Simulation summary

We ran LAK on r2SCAN geometries on a Zn atom (neighbours O at 1.92, 1.96 and 1.98 Å; H at 1.74 Å; nearest metal Zn at 2.80 Å; 1.74 Å from the defect) at an O vacancy holding one H (charge +1; as H on metal; the missing O was bonded to 4 Zn; nearest metals Zn at 2.0 Å, Zn at 2.0 Å, Zn at 2.0 Å, Zn at 3.0 Å and Zn at 3.4 Å) in amorphous mixed oxide of indium, gallium and zinc in the atomic proportions 1:1:4 (remark: such values missed their lab check; a learned potential made the glass) and found that its quadrupole coupling C_Q of ⁶⁷Zn is -12.7 MHz and its field-gradient asymmetry η is 0.33.
We ran LAK on r2SCAN geometries on a Zn atom (bonded to 4 O; 2.92 Å from the defect) at an O vacancy (charge 0; the missing O was bonded to 2 In and 2 Zn; nearest metals Zn at 1.6 Å, Zn at 1.8 Å, In at 1.9 Å, In at 2.8 Å and Zn at 2.9 Å) in amorphous In-Zn-O with In:Zn = 1:3 (remark: such values missed their lab check; a learned potential made the glass) and found that its quadrupole coupling C_Q of ⁶⁷Zn is 35.4 MHz.
When a Zn atom (neighbours O at 2.01, 2.02, 2.36 and 2.50 Å; H at 1.53 Å; nearest metal Ga at 2.80 Å; 1.53 Å from the defect) at an O vacancy holding two H (charge 0; as two H on metals; the missing O was bonded to 2 In and 1 Ga; nearest metals Ga at 1.9 Å, In at 2.0 Å, In at 2.5 Å, Zn at 3.1 Å and Ga at 3.4 Å) in amorphous InGaZnO4 (cooled at 3 K/ps) is calculated with LAK on r2SCAN geometries (remark: such values missed their lab check; a learned potential made the glass), the quadrupole coupling C_Q of ⁶⁷Zn is -40.8 MHz and the field-gradient asymmetry η is 0.51.
We ran r2SCAN on a Zn atom (bonded to 4 O; 2.94 Å from the defect) at an O vacancy holding two H (charge +2; as one H on metal and a hydroxyl; the missing O was bonded to 1 In, 1 Ga and 2 Zn; nearest metals Ga at 1.7 Å, Zn at 2.1 Å, Zn at 2.3 Å, In at 2.8 Å and Ga at 3.5 Å) in amorphous mixed oxide of indium, gallium and zinc in the atomic proportions 1:3:2 (remark: such values missed their lab check; a learned potential made the glass) and found that its quadrupole coupling C_Q of ⁶⁷Zn is 18.5 MHz and its field-gradient asymmetry η is 0.77.
When a Zn atom (bonded to 4 O; 3.89 Å from the defect) at an O vacancy holding two H (charge 0; as two H on metals; the missing O was bonded to 3 In; nearest metals In at 1.9 Å, In at 2.2 Å, In at 2.3 Å, Zn at 2.9 Å and Zn at 3.2 Å) in amorphous mixed oxide of indium, gallium and zinc in the atomic proportions 4:2:3 is calculated with LAK on r2SCAN geometries (remark: such values missed their lab check; a learned potential made the glass), the quadrupole coupling C_Q of ⁶⁷Zn is 15.8 MHz.
We ran HSE06 on r2SCAN geometries on a Zn atom (bonded to 5 O at 2.00 to 2.17 Å) in amorphous In-Ga-Zn oxide (In:Ga:Zn = 1:1:2) (defect-free, quenched sample 2) (remark: such values missed their lab check; a learned potential made the glass) and found that its quadrupole coupling C_Q of ⁶⁷Zn is 21.8 MHz.
We ran r2SCAN on a Zn atom (bonded to 5 O at 1.93 to 2.26 Å) in amorphous mixed oxide of indium, gallium and zinc in the atomic proportions 3:1:2 (defect-free, quenched sample 6) (remark: such values missed their lab check; a learned potential made the glass) and found that its quadrupole coupling C_Q of ⁶⁷Zn is 14.2 MHz and its field-gradient asymmetry η is 0.31.
We ran r2SCAN with semicore states on a Zn atom (bonded to 4 O at 1.89 to 2.06 Å) in amorphous In-Ga-Zn oxide (In:Ga:Zn = 2:1:3) (defect-free, quenched sample 1) (remark: such values missed their lab check; a learned potential made the glass) and found that its quadrupole coupling C_Q of ⁶⁷Zn is 33.4 MHz.
We ran LAK on r2SCAN geometries on a Zn atom (bonded to 4 O; 3.89 Å from the defect) at interstitial H (charge +1; as a hydroxyl; nearest metals Ga at 2.4 Å, Zn at 2.6 Å, Zn at 2.7 Å, Zn at 2.8 Å and Ga at 3.2 Å) in amorphous mixed oxide of indium, gallium and zinc in the atomic proportions 1:3:6 (remark: such values missed their lab check; a learned potential made the glass) and found that its quadrupole coupling C_Q of ⁶⁷Zn is 16.0 MHz.
When a Zn atom (bonded to 4 O at 1.95 to 2.33 Å) in amorphous Ga-Zn oxide (Ga:Zn = 1:5) (defect-free, quenched sample 2) is calculated with r2SCAN with semicore states (remark: such values missed their lab check; a learned potential made the glass), the quadrupole coupling C_Q of ⁶⁷Zn is 33.4 MHz.
When a Zn atom (bonded to 4 O; 2.58 Å from the defect) at interstitial H (charge -1; as a hydroxyl; nearest metals Zn at 2.4 Å, Zn at 2.4 Å, Zn at 2.6 Å, Zn at 2.8 Å and Zn at 2.9 Å) in amorphous In-Zn-O with In:Zn = 1:5 is calculated with HSE06 on r2SCAN geometries (remark: such values missed their lab check; a learned potential made the glass; it may ionize in a larger cell; metals trap two of the electrons, and in HSE06 such forms are almost never as stable as charge +1; includes a lasting rearrangement of the glass), the quadrupole coupling C_Q of ⁶⁷Zn is 25.3 MHz.
We ran r2SCAN with semicore states on a Zn atom (bonded to 4 O at 1.95 to 2.02 Å) in amorphous In-Ga-Zn oxide (In:Ga:Zn = 2:2:1) (defect-free, quenched sample 7) (remark: such values missed their lab check; a learned potential made the glass) and found that its quadrupole coupling C_Q of ⁶⁷Zn is -11.4 MHz.
When a Zn atom (bonded to 4 O; 2.29 Å from the defect) at interstitial H (charge +1; as a hydroxyl; nearest metals Zn at 2.3 Å, In at 2.6 Å, In at 2.7 Å, In at 2.8 Å and In at 2.8 Å) in amorphous In-Zn-O with In:Zn = 2:1 is calculated with r2SCAN (remark: such values missed their lab check; a learned potential made the glass), the quadrupole coupling C_Q of ⁶⁷Zn is -20.1 MHz and the field-gradient asymmetry η is 0.06.
When a Zn atom (bonded to 4 O; to 5 O without the defect; 3.86 Å from the defect) at interstitial H (charge -1; as H on metal; nearest metals Zn at 1.7 Å, Zn at 1.7 Å, Zn at 1.8 Å, In at 2.9 Å and Zn at 3.3 Å) in amorphous mixed oxide of indium, gallium and zinc in the atomic proportions 5:1:6 is calculated with r2SCAN (remark: such values missed their lab check; a learned potential made the glass; usually not the lowest form at this charge; includes a lasting rearrangement of the glass), the quadrupole coupling C_Q of ⁶⁷Zn is -16.3 MHz and the field-gradient asymmetry η is 0.47.
We ran HSE06 on r2SCAN geometries on a Zn atom (bonded to 4 O; 3.51 Å from the defect) at an O vacancy holding two H (charge 0; as two H on metals; the missing O was bonded to 4 In; nearest metals In at 2.3 Å, In at 2.6 Å, In at 2.6 Å, In at 2.8 Å and Zn at 3.0 Å) in amorphous In-Zn-O with In:Zn = 1:2 (remark: such values missed their lab check; a learned potential made the glass) and found that its quadrupole coupling C_Q of ⁶⁷Zn is 33.0 MHz.
When a Zn atom (neighbours O at 1.80, 1.88 and 1.98 Å; nearest metal Zn at 2.71 Å; 2.51 Å from the defect) at an O vacancy (charge +2; the missing O was bonded to 2 Ga and 2 Zn; nearest metals Ga at 1.8 Å, Ga at 2.4 Å, Zn at 2.5 Å, Zn at 2.8 Å and Zn at 2.8 Å) in amorphous Ga-Zn-O with Ga:Zn = 1:1 is calculated with LAK on r2SCAN geometries (remark: such values missed their lab check; a learned potential made the glass; includes a lasting rearrangement of the glass), the quadrupole coupling C_Q of ⁶⁷Zn is 56.4 MHz and the field-gradient asymmetry η is 0.46.
We ran LAK on r2SCAN geometries on a Zn atom (neighbours O at 2.02, 2.03 and 2.06 Å; H at 1.63 Å; nearest metal Zn at 2.97 Å; 1.63 Å from the defect) at interstitial H (charge -1; as H on metal; nearest metals Zn at 1.6 Å, Ga at 1.8 Å, In at 3.0 Å, Zn at 3.5 Å and In at 3.5 Å) in amorphous In-Ga-Zn oxide (In:Ga:Zn = 2:1:2) (remark: such values missed their lab check; a learned potential made the glass; usually not the lowest form at this charge; includes a lasting rearrangement of the glass) and found that its quadrupole coupling C_Q of ⁶⁷Zn is 15.3 MHz and its field-gradient asymmetry η is 0.61.
We ran HSE06 on r2SCAN geometries on a Zn atom (neighbours O at 1.91, 1.92, 2.04 and 2.39 Å; nearest metal Zn at 2.97 Å; 2.15 Å from the defect) at an O vacancy (charge +2; the missing O was bonded to 1 In, 1 Ga and 1 Zn; nearest metals Zn at 2.1 Å, Ga at 2.7 Å, In at 2.9 Å, Zn at 3.4 Å and Ga at 3.5 Å) in amorphous In-Ga-Zn oxide (In:Ga:Zn = 1:2:1) (remark: such values missed their lab check; a learned potential made the glass; includes a lasting rearrangement of the glass) and found that its quadrupole coupling C_Q of ⁶⁷Zn is 32.1 MHz and its field-gradient asymmetry η is 0.56.